Within DFT-PBE, NaAuBr3 (space group C2/m) (remark: doubtful) is found to have an electron effective mass m* of 0.29 m_e.

Li2BiSbS4 (space group Pmma) (at 1 GPa) was studied in r2SCAN+rVV10, where its V/N equals 20.3 Å^3/atom.

cubic AgTaO3 (on the lattice of KTaO3) was studied in DFT-PBE, where its hole conductivity effective mass (directional harmonic mean) equals 1.696 m_e.

Within HSE06@PBE, Sr2ZrSnO6 (space group I4/m, no. 87) (+0.75% biaxial strain in the (001) plane) is found to have a calculated minimum direct band gap of 5.975 eV.